Simulation summary

1. FeCo2Ga3 in P4/mmm, +2% biaxial strain in the (001) plane: DFT-PBEsol (remark: doubtful) energy relative to the unstrained cell 7.961 meV/atom
2. As4 Hg1 In4 Se1 in R3m, no. 160, +2.25% shear strain between [0001] and [1-100]: PET-OMat-S+D3(BJ) (machine-learned potential) energy relative to the unstrained cell 0.813 meV/atom, shear stress 0.415 GPa
3. S1 Se5 Sn1 Zr2 in Cm, no. 8, +1.6% biaxial strain in the (001) plane, other dimensions held: rev-vdW-DF2 energy relative to the unstrained cell 4.527 meV/atom, mean in-plane stress, positive in tension 1.805 GPa
4. As2 Ga5 Sb3 in I-4m2, no. 119, +0.8% uniaxial strain along [110]: GAM energy relative to the unstrained cell 0.248 meV/atom, uniaxial stress, positive in tension 0.468 GPa
5. Cd2 Hg2 S1 Te3 in P1, no. 1, -2% uniaxial strain along [001]: DFT-PBEsol (remark: doubtful: it relaxed to a cell whose proportions differ from the given one's by over 8%) energy relative to the unstrained cell 0.905 meV/atom, uniaxial stress, positive in tension -0.430 GPa
6. Al3 As2 Ga1 P2 in Pm, no. 6, -4.5% uniaxial strain along [010], other dimensions held: SevenNet-0+D3(BJ) (machine-learned potential) energy relative to the unstrained cell 17.52 meV/atom, uniaxial stress, positive in tension -5.846 GPa
7. Bi4 Se7 Si1 in P-3m1, no. 164, -4.5% biaxial strain in the (0001) plane: rVV10 energy relative to the unstrained cell 32.05 meV/atom, mean in-plane stress, positive in tension -4.180 GPa
8. Ba1 Ge3 Te4 in Pm, no. 6, -0.75% biaxial strain in the (100) plane: PET-OMat-S (machine-learned potential) energy relative to the unstrained cell 0.535 meV/atom, mean in-plane stress, positive in tension -0.344 GPa
9. CSi5 in R32, +0.5% biaxial strain in the (0001) plane: SevenNet-0 (machine-learned potential) energy relative to the unstrained cell 0.440 meV/atom, mean in-plane stress, positive in tension 0.846 GPa
10. B6 Y1 in Pm-3m, no. 221, +2% biaxial strain in the (110) plane: PET-OMat-S (machine-learned potential) energy relative to the unstrained cell 6.505 meV/atom, mean in-plane stress, positive in tension 5.246 GPa
11. C1 Mg2 in Fm-3m, no. 225, -0.75% biaxial strain in the (001) plane: PET-MAD-S 1.6 (machine-learned potential) energy relative to the unstrained cell 1.330 meV/atom, mean in-plane stress, positive in tension -2.124 GPa
12. Ge1 Mg1 N2 in R-3m, no. 166, -0.5% uniaxial strain along [1-100]: DFT-r2SCAN energy relative to the unstrained cell 0.314 meV/atom, uniaxial stress, positive in tension -2.152 GPa
13. CrCo3 in I4/mmm, -0.5% biaxial strain in the (001) plane: MEAM (force field) energy relative to the unstrained cell 0.381 meV/atom, mean in-plane stress, positive in tension -1.102 GPa
14. α-AgGaO2 in R-3m, +1.6% uniaxial strain along [0001]: DFT-PBEsol energy relative to the unstrained cell 3.466 meV/atom, uniaxial stress, positive in tension 6.147 GPa
15. WMoP2As2 in Cm, +0.75% biaxial strain in the (010) plane: PET-OMat-S (machine-learned potential) energy relative to the unstrained cell 1.518 meV/atom, mean in-plane stress, positive in tension 2.031 GPa
16. C$_{2}$H$_{2}$N$_{4}$O$_{12}$ in P2$_{1}$/c, no. 14, +1.2% biaxial strain in the (010) plane: r2SCAN+D3(BJ) energy relative to the unstrained cell 0.188 meV/atom, mean in-plane stress, positive in tension 0.207 GPa
17. Hf3 O8 Zr1 in Amm2, no. 38, +3% biaxial strain in the (001) plane, other dimensions held: PET-MAD-S 1.6 (machine-learned potential) energy relative to the unstrained cell 36.87 meV/atom, mean in-plane stress, positive in tension 16.57 GPa
18. Ba1 Se3 Ti1 in P6$_{3}$/mmc, no. 194, +1% uniaxial strain along [0001]: rMS-RPBEl energy relative to the unstrained cell 0.486 meV/atom, uniaxial stress, positive in tension 0.766 GPa
19. UCdO4 in Cmmm, +2.4% uniaxial strain along [001]: PET-MAD-S 1.6 (machine-learned potential) energy relative to the unstrained cell 6.217 meV/atom, uniaxial stress, positive in tension 5.758 GPa
20. Au1 Mn3 N1 in P-4m2, no. 115, +1.5% biaxial strain in the (110) plane: MACE-MPA-0 (machine-learned potential) (remark: doubtful) energy relative to the unstrained cell 4.367 meV/atom, mean in-plane stress, positive in tension 3.642 GPa
21. Hf1 In2 O7 Si1 in Cm, no. 8, +1.6% uniaxial strain along [001]: PET-OMAD-S (machine-learned potential) energy relative to the unstrained cell 1.059 meV/atom, uniaxial stress, positive in tension 1.636 GPa
22. Bi1 Mo1 N3 in Ama2, no. 40, +2% uniaxial strain along [100], other dimensions held: SevenNet-l3i5 (machine-learned potential) energy relative to the unstrained cell 4.196 meV/atom, uniaxial stress, positive in tension 4.096 GPa
23. In3 Pd2 in P-3m1, no. 164, -2.4% biaxial strain in the (0001) plane: DFT-PBEsol (remark: doubtful) energy relative to the unstrained cell 15.01 meV/atom
24. HfSn3O8 in Cmmm, -2.25% biaxial strain in the (100) plane: DFT-PBEsol energy relative to the unstrained cell 21.75 meV/atom, mean in-plane stress, positive in tension -12.84 GPa
25. As3 Li1 O8 in C2/m, no. 12, -3% biaxial strain in the (001) plane: CHGNet 0.3.0 (machine-learned potential) energy relative to the unstrained cell 11.23 meV/atom, mean in-plane stress, positive in tension -4.751 GPa
26. Pd1 Pt5 in C2/m, no. 12, -2.25% uniaxial strain along [010]: EAM (force field) energy relative to the unstrained cell 5.096 meV/atom, uniaxial stress, positive in tension -4.962 GPa
27. wadsleyite-type Zn$_{2}$SiO$_{4}$, +3% biaxial strain in the (001) plane: PET-OMAD-S (machine-learned potential) energy relative to the unstrained cell 12.66 meV/atom, mean in-plane stress, positive in tension 6.209 GPa
28. Ag2In2GaSn3 in C222, +2% biaxial strain in the (100) plane: DFT-r2SCAN (remark: doubtful: the k-mesh, or the interpolation on it, may be too coarse) energy relative to the unstrained cell 2.993 meV/atom, mean in-plane stress, positive in tension 1.194 GPa
29. Ba3Mg2Cu2As4 in P-3m1, +2% uniaxial strain along [11-20], other dimensions held: DFT-r2SCAN energy relative to the unstrained cell 3.114 meV/atom, uniaxial stress, positive in tension 1.984 GPa
30. anatase TiO$_{2}$, +1% biaxial strain in the (001) plane: PET-OMat-S (machine-learned potential) energy relative to the unstrained cell 2.133 meV/atom, mean in-plane stress, positive in tension 2.883 GPa
31. Au2 Pb1 in Fd-3m, no. 227, -1% biaxial strain in the (001) plane: DFT-PBEsol energy relative to the unstrained cell 1.781 meV/atom, mean in-plane stress, positive in tension -1.323 GPa
32. Ca1 Ga4 O7 in C2/c, no. 15, +1.5% uniaxial strain along [010], other dimensions held: PET-OMAD-S+D3(BJ) (machine-learned potential) energy relative to the unstrained cell 1.544 meV/atom, uniaxial stress, positive in tension 2.482 GPa